DFT results

crystal & symmetry & case & theory & result \\
\hline
CoCu2 & No. 225 & - & PET-OMat-S (machine-learned potential) & Voigt–Reuss–Hill shear modulus 11.00 GPa; E_Hill 31.92 GPa; C11 116.9 GPa; C12 102.8 GPa; C44 14.81 GPa; Hill-averaged Poisson ratio 0.451 \\
ScGaO3 & No. 148 & fixed InGaO3 cell & GLLB-SC & computed minimum direct energy gap 6.420 eV \\